Am4NiCu3 [Pm]
functional: r²SCAN
theoretical band gap with spin-orbit coupling: 0.00 eV

Pt₅Rh₂Ti [Pbam, #55]
functional: r²SCAN
theoretical band gap with spin-orbit coupling: 0.00 eV

Y2Sc3Pt4 [P21/c]
functional: r²SCAN
theoretical band gap with spin-orbit coupling: 0.00 eV

Al₁₂AuSc₄ [Im-3m, #229]
functional: r²SCAN
theoretical band gap with spin-orbit coupling: 0.00 eV

TiTaAlC [P-3m1]
functional: r²SCAN
theoretical band gap with spin-orbit coupling: 0.00 eV

CrNb₃Ta₄ [P4/mmm, #123]
functional: r²SCAN
theoretical band gap with spin-orbit coupling: 0.00 eV

AuIn₂Te [Pmn2₁, #31]
functional: HSE06
theoretical band gap with spin-orbit coupling: 0.00 eV

NiPd₃Sn₆ [P2₁/c, #14]
functional: r²SCAN
theoretical band gap with spin-orbit coupling: 0.00 eV

CHf₂N [P4/mmm, #123]
functional: r²SCAN
theoretical band gap with spin-orbit coupling: 0.00 eV

Ba₂PPt₆Sn [C2/m, #12]
functional: r²SCAN
theoretical band gap with spin-orbit coupling: 0.00 eV

Au₂BaGaMg [I-4m2, #119]
functional: r²SCAN
theoretical band gap with spin-orbit coupling: 0.00 eV

PdSb₃Sr₂ [Pmm2, #25]
functional: r2SCAN+rVV10
theoretical band gap with spin-orbit coupling: 0.00 eV

Au₂Zn₃ [P-3m1, #164]
functional: r²SCAN
theoretical band gap with spin-orbit coupling: 0.00 eV

SnTe2 [I4/mmm]
functional: r2SCAN+rVV10
theoretical band gap with spin-orbit coupling: 0.00 eV

Ga₂Pt₃Sr₃ [Pnma, #62]
functional: r²SCAN
theoretical band gap with spin-orbit coupling: 0.00 eV

Sn3SbTe2 [Immm]
functional: r2SCAN+rVV10
theoretical band gap with spin-orbit coupling: 0.00 eV